Within r2SCAN+rVV10, C17H13NOS2 [#2] is found to have an average volume of carbon atoms by Bader partitioning of 10.4 Å^3, an average volume of hydrogen atoms by Bader partitioning of 6.3 Å^3, an average volume of oxygen atoms by Bader partitioning of 17.6 Å^3, an average volume of nitrogen atoms by Bader partitioning of 11.2 Å^3 and an average volume of sulfur atoms by Bader partitioning of 27.3 Å^3.